DFT results

Sr2SeS (R-3m) was studied in r2SCAN meta-GGA, where its bulk modulus K equals 48 GPa.
Within r2SCAN+rVV10, La2N2S (C2/c) is found to have a bulk modulus K of 95 GPa.
MnP-type PtSi was studied in r2SCAN meta-GGA, where its bulk modulus K equals 189 GPa.
Within r2SCAN meta-GGA, Sr2CaBN3 (P4/mmm) is found to have a bulk modulus K of 76 GPa.
Within r2SCAN+rVV10, Cu3AsTe4 (I-42m) is found to have a bulk modulus K of 60 GPa.
Ga4SnAs2Se (I-42m) was studied in r2SCAN+rVV10, where its bulk modulus K equals 62 GPa.
Within r2SCAN meta-GGA, CsNb4O5F (P4/mmm) is found to have a bulk modulus K of 152 GPa.
HfZr5Si4 (P4/m) was studied in r2SCAN meta-GGA, where its bulk modulus K equals 140 GPa.